Computed values

Crystal & Symmetry & Theory & Remark & Mixing energy relative to CoNiP and CoNiAs in the P4/nmm structure [meV/atom] \\
\hline
Co2Ni2AsP & Imma & hybrid DFT (HSE06) & doubtful: the cell and its end members may not have kept one structure & 12.58 \\